Calculated properties

formula & space group & system & theory & M_tot(with vacancy) − M_tot(pristine) [μB] \\
\hline
Li2Mg2Hf3N6 & P3m1 & neutral N vacancy & r²SCAN & 0.00 \\